Simulation summary

r2SCAN run on near-interface O vacancy in SiO₂/Si₃N₄, 2.6 Å into the amorphous SiO2 from interface 2, at a site bonded to 2 Si (remark: one site in one model; not converged with the cell's size; the same calculation in HSE06 missed its lab check) finished: effective correlation energy U (negative for negative-U behavior), charge state +1 = -0.90 eV
r2SCAN run on N vacancy near the interface of pseudomorphic Al₀.₂₅Ga₀.₇₅N on GaN(0001), 3.5 Å into the Al0.25Ga0.75N from interface 1, the Ga face, (0001), of GaN against Al0.25Ga0.75N, at a site bonded to 1 Al + 3 Ga (remark: one site in one model; the same calculation in HSE06 missed its lab check) finished: effective correlation energy U (negative for negative-U behavior), charge state +2 = -0.15 eV, effective correlation energy U (negative for negative-U behavior), charge state +1 = 2.59 eV, effective correlation energy U (negative for negative-U behavior), charge state 0 = 0.25 eV
HSE06 (relaxed in HSE06) run on single N-for-O substitution in an amorphous oxide with cation composition In:Ga:Zn = 2:1:1, at an O site originally bonded to In at 2.02 Å, In at 2.06 Å, In at 2.12 Å (remark: a learned potential made the glass; not checked against measurements, and a related check on crystals missed; one site in one model) finished: effective correlation energy U_eff = -0.32 eV
TASK run on interstitial O near the interface of amorphous HfO2 on amorphous InGaZn4O7, 2.8 Å into the amorphous InGaZn4O7 from interface 1, bonded to 1 In + 1 O + 1 Zn at charge +1, bonded to 1 Ga + 3 Zn at charge -2 (remark: one site in one model; the defect moves or rebonds away from this site; its depth differs with its charge; the same calculation in HSE06 missed its lab check) finished: effective correlation energy U (negative for negative-U behavior), charge state 0 = 0.63 eV, effective correlation energy U (negative for negative-U behavior), charge state -1 = 0.11 eV
DD-PBE0 run on oxygen interstitial defect in a-In-Zn-O, In/Zn = 1/1, at a site where it rests at charge 0 as a peroxide ion, with O bonded to Zn at 2.08 Å, In at 2.18 Å, and O bonded to Zn at 1.96 Å, In at 2.19 Å, Zn at 2.36 Å (remark: a learned potential made the glass; not checked against measurements, and a related check on crystals missed; a single hole may be bound too weakly; one site in one model) finished: effective correlation energy U_eff = -0.94 eV
HISS run on Si vacancy near the interface of SiO2 on Si(001) under 1.5% biaxial tension, 2.1 Å into the Si from interface 1, at a site bonded to 4 Si (remark: one site in one model; the defect moves or rebonds away from this site; includes a wider rearrangement of the stack; the same calculation in HSE06 missed its lab check) finished: effective correlation energy U (negative for negative-U behavior), charge state +1 = 0.05 eV
HSE06 run on substitutional N on the O site in amorphous In-Ga-O (In:Ga = 3:1), at an O site originally bonded to Ga at 1.81 Å, Ga at 1.99 Å, In at 2.10 Å (remark: a learned potential made the glass; not checked against measurements, and a related check on crystals missed; a single hole may be bound too weakly; one site in one model; includes a lasting rearrangement of the glass) finished: effective correlation energy U_eff = -0.86 eV
TASK run on V_N near the Si₃N₄/GaN interface on the polar faces of GaN, 4.0 Å into the amorphous Si3N4 from interface 2, the N face, (000-1), of GaN against Si3N4, at a site bonded to 3 Si (remark: one site in one model; not converged with the cell's size; the same calculation in HSE06 missed its lab check) finished: effective correlation energy U (negative for negative-U behavior), charge state +2 = -1.10 eV
r2SCAN run on V_O near the interface of m-HfO₂ (001) over amorphous SiO₂, 6.2 Å into the amorphous SiO2 from interface 2, at a site bonded to 2 Si (remark: one site in one model; includes a wider rearrangement of the stack; not converged with the cell's size; the same calculation in HSE06 missed its lab check) finished: effective correlation energy U (negative for negative-U behavior), charge state +1 = -0.94 eV
DD-PBE0 run on N occupying the oxygen site in a-InGaZnO₄, at an O site originally bonded to Ga at 1.90 Å, Zn at 2.13 Å, In at 2.18 Å, In at 2.25 Å (remark: a learned potential made the glass; not checked against measurements, and a related check on crystals missed; a single hole may be bound too weakly; one site in one model) finished: effective correlation energy U_eff = 0.00 eV
r2SCAN run on an interstitial O2 molecule in amorphous Ga2O3, at a site beside a void where it rests at charge 0 as a triplet O2 molecule, with O bonded to no metal, and O bonded to no metal (remark: a learned potential made the glass; not checked against measurements, and a related check on crystals missed; one site in one model) finished: effective correlation energy U_eff = 0.32 eV
HSE06 run on interstitial O₂ molecule in amorphous In-Ga-Zn oxide (In:Ga:Zn = 1:4:1), at a site beside a void where it rests at charge 0 as a triplet O2 molecule, with O bonded to no metal, and O bonded to no metal (remark: a learned potential made the glass; not checked against measurements, and a related check on crystals missed; one site in one model) finished: effective correlation energy U_eff = -0.51 eV
DD-PBE0 run on oxygen interstitial (O_i) in a-In-Ga-Zn-O with In:Ga:Zn = 1:3:2, at a site where it rests at charge 0 as a peroxide ion, with O bonded to Ga at 1.88 Å, Zn at 2.08 Å, and O bonded to Ga at 1.84 Å (remark: a learned potential made the glass; not checked against measurements, and a related check on crystals missed; a single hole may be bound too weakly; one site in one model) finished: effective correlation energy U_eff = -0.43 eV
DD-PBE0 run on single N-for-O substitution in an amorphous oxide with cation composition In:Ga:Zn = 3:1:1, at an O site originally bonded to Ga at 1.85 Å, Ga at 1.95 Å, In at 2.16 Å (remark: a learned potential made the glass; not checked against measurements, and a related check on crystals missed; a single hole may be bound too weakly; one site in one model) finished: effective correlation energy U_eff = 0.23 eV
TASK run on a-Al₂O₃/a-InGa₃Zn₂O₈ interface with a nearby oxygen vacancy, 5.2 Å into the amorphous Al2O3 from interface 1, at a site bonded to 4 Al (remark: one site in one model; a lower structure may be missing; the same calculation in HSE06 missed its lab check) finished: effective correlation energy U (negative for negative-U behavior), charge state +1 = 0.19 eV
HISS run on substitutional N on the O site in amorphous In-Zn-O (In:Zn = 1:2), at an O site originally bonded to Zn at 1.95 Å, Zn at 1.98 Å, In at 2.17 Å, In at 2.28 Å (remark: a learned potential made the glass; not checked against measurements, and a related check on crystals missed; a single hole may be bound too weakly; one site in one model) finished: effective correlation energy U_eff = 0.65 eV